DFT results

the reaction MoO2F2* → MoO2F* + F* on Mo(110) precovered with 10.7 CO per nm², 1.12 nm² cell | harmonic transition-state theory on r²SCAN+rVV10//rev-vdW-DF2 (remark: the same calculation in rev-vdW-DF2 missed its lab check on clean surfaces' barriers; the barrier may be too high, as the path starts above the reactants' lowest state; the layer rearranges into a higher form than its reference, and a lower one may exist; any barrier to entering the layer is left out; may be too fast, as any rise to the separated fragments isn't counted) | log10 of the reactive sticking coefficient at 300 °C, neglecting site blocking by the layer: 0.0
the reaction CH3CH(CH3)OH* → CH3C(CH3)OH* + H* on Ru(0001) precovered with 1.9 (Cp) per nm², 1.59 nm² cell | harmonic transition-state theory on rev-vdW-DF2 (remark: this method missed its lab check on clean surfaces' barriers; any barrier to entering the layer is left out; may be too fast, as any rise to the separated fragments isn't counted) | log10 of the reactive sticking coefficient at 300 °C, neglecting site blocking by the layer: -5.6